First-principles data

Li2CeMnO4 (I-4m2) was studied in r2SCAN+U (remark: not an altermagnet), where its current spin polarization along the optimal direction equals 0.00 %, its maximal altermagnetic spin-splitting energy equals 0.00 eV and its average AM spin splitting equals 0.000 eV. Within r2SCAN+U, CrTi2O5 (P-1) (remark: not an altermagnet) is found to have a current spin polarization along the optimal direction of 0.00 %, a maximal altermagnetic spin-splitting energy of 0.00 eV and an average AM spin splitting of 0.000 eV. Within r2SCAN+U, NiTiTeO6 (P42nm) (remark: not an altermagnet) is found to have a current spin polarization along the optimal direction of 0.00 %, a maximal altermagnetic spin-splitting energy of 0.00 eV and an average AM spin splitting of 0.000 eV. Within r2SCAN+U, TiV3O9 (Cc) (remark: not an altermagnet) is found to have a current spin polarization along the optimal direction of 0.00 %, a maximal altermagnetic spin-splitting energy of 0.00 eV and an average AM spin splitting of 0.000 eV. Within r²SCAN, Mn2Rh (I4/mmm) (remark: not an altermagnet) is found to have a current spin polarization along the optimal direction of 0.00 %, a maximal altermagnetic spin-splitting energy of 0.00 eV and an average AM spin splitting of 0.000 eV. Within r²SCAN, MnCo3Ga4 (P4/mmm) (remark: not an altermagnet) is found to have a current spin polarization along the optimal direction of 0.00 %, a maximal altermagnetic spin-splitting energy of 0.00 eV and an average AM spin splitting of 0.000 eV. Fe3AlC (R-3m) was studied in r²SCAN (remark: not an altermagnet), where its current spin polarization along the optimal direction equals 0.00 %, its maximal altermagnetic spin-splitting energy equals 0.00 eV and its average AM spin splitting equals 0.000 eV. Co3CuN (Pm-3m) was studied in r²SCAN (remark: not an altermagnet), where its current spin polarization along the optimal direction equals 0.00 %, its maximal altermagnetic spin-splitting energy equals 0.00 eV and its average AM spin splitting equals 0.000 eV. Cu3MgV4O14 (P1) was studied in r2SCAN+U (remark: not an altermagnet), where its current spin polarization along the optimal direction equals 0.00 %, its maximal altermagnetic spin-splitting energy equals 0.00 eV and its average AM spin splitting equals 0.000 eV. antiperovskite Co3InN was studied in r²SCAN (remark: not an altermagnet), where its current spin polarization along the optimal direction equals 0.00 %, its maximal altermagnetic spin-splitting energy equals 0.00 eV and its average AM spin splitting equals 0.000 eV. Within r2SCAN+U, RbVF3 (Pm-3m) (remark: not an altermagnet) is found to have a current spin polarization along the optimal direction of 0.00 %, a maximal altermagnetic spin-splitting energy of 0.00 eV and an average AM spin splitting of 0.000 eV. Within r2SCAN+U, V4O5F7 (P1) (remark: not an altermagnet) is found to have a current spin polarization along the optimal direction of 0.00 %, a maximal altermagnetic spin-splitting energy of 0.00 eV and an average AM spin splitting of 0.000 eV.